{"formula": "Ca4CrN4", "sg": "Pnma", "xc": "r2SCAN meta-GGA", "average volume per atom [A^3/atom]": 16.5}